DFT results

With r²SCAN, we obtain for vacancy-assisted Li migration in hafnium(IV) carbide (HfC) (Fm-3m) (substitutional on the Hf site, paired with V_Hf) (remark: this method missed its lab check) a Q at fixed vacancy concentration of 2.35 eV.